DFT results

compound & case & functional & remark & energy change of reaction from isolated reactants to adsorbed products [eV] & overall reaction energy, separated reactants to separated products [eV] & gaseous product desorption energy [eV] \\
\hline
Si0.5Ge0.5(100)-(2×1), with one H on each dimer atom & reaction Ge-H* + MoOCl4 → Ge-Cl* + MoHOCl3, 1.22 nm² cell & optB88-vdW//r2SCAN+rVV10 & not checked against measurements; one random arrangement of the alloy & -0.59 & -0.10 & 0.49 \\